According to RPBE on r²SCAN geometries, Ru on Ag's site in Ag (space group Fm-3m) has a local magnetic moment on Ru of 1.35 μ_B.

At the RPBE on rescaled PBEsol geometries level, the solute Ru on the (111) surface of Ir (space group Fm-3m) (unreconstructed, with the B step (close-packed, with a triangular microfacet), on the vicinal (332) surface with terraces 12.5 Å wide, one Ru per 8.1 Å of step, with Ru as an adatom on the terrace, in an hcp hollow) shows a local magnetic moment on Ru of 0.9 μ_B.

At the DFT (r2SCAN) level, Ru hopping between interstitial positions in Ti (space group P63/mmc) shows a m_Ru, lowest-energy state of 0 μ_B, a ground-state relaxation volume of 15.2 Å3 and a shortest Ru-Ti distance in the lowest-energy state of 2.31 angstrom.

At the DFT (r2SCAN) level, Ru on Pt's site at the top of the slip by 1/6[11-2] on (111) in Pt (space group Fm-3m) (remark: this method probably overstates the magnetism) shows a magnetic moment of Ru at the site nearest the fault plane of 1.74 μ_B and a local magnetic moment on Ru in the bulk-like region away from the fault of 1.58 μ_B.